Simulation summary

We ran rev-vdW-DF2 on an ordered monolayer of the carboxylic acid C5H10O2 (R-COOH → RCOO* + H*, R = butyl, H* on a surface anion) on bare SnO2(110) in the rutile structure (3.11 molecules/nm², 2 per cell) (remark: this kind of calculation missed its lab check; sensitive to the slab's thickness) and found that its monolayer thickness (from the uncoated surface's top atom to the molecules', not counting H) is 3.7 Å. When an ordered monolayer of the sulfonic acid C8H18O3S (R-SO3H → RSO3* + ½ H2, R = octyl) on bare (110)-oriented NiAl surface (4.33 molecules/nm², 1 per cell) is calculated with rev-vdW-DF2 (remark: this kind of calculation missed its lab check), the monolayer thickness (from the uncoated surface's top atom to the molecules', not counting H) is 11.4 Å.